DFT results

We ran DFT (r2SCAN) on tin-119 Mössbauer spectra of MgIr$_2$Sn (Fm$\bar{3}$m, No. 225) and found that its Sn isomer shift relative to CaSnO$_3$ or SnO$_2$ is 0.96 mm/s and its quadrupolar splitting for Sn is 0.00 mm/s.